First-principles data

* Ni6Fe5Ge, (001) film, thickness ≈ 10 Å, indices referred to the ordered cell: GAM average DOS within approximately ±0.2 eV of the Fermi level 0.836 states/eV per atom, DOS spin polarization near EF -63.71 %, maximum local spin moment 3.132 Bohr magnetons
* WNb2ZrN4 (P3m1): vdW-DF3-opt1 average DOS within approximately ±0.4 eV of the Fermi level 0.320 states/eV per atom
* ordered Sb2S1.5Se1.5 (Pmc21): rev-vdW-DF2 V/N 25.5 Å^3/atom
* Zn3Be2SSe4 (Cm): DD-r2SCANH theoretical largest energy gap near the Fermi level 3.824 eV, theoretical highest occupied to lowest unoccupied eigenvalue gap 3.824 eV